substitutional Cl at the Ru site of the Σ5 (310)[001] symmetric tilt grain boundary in CsCl-type RuAl, X_Ru substitutional at the GB, distance to GB plane 3.6 Å, one X atom per 0.84 nm²
functional: r2SCAN
remark: not checked against measurements
energy change on moving the solute from a substitutional site in bulk RuAl to the segregation site: -0.11 eV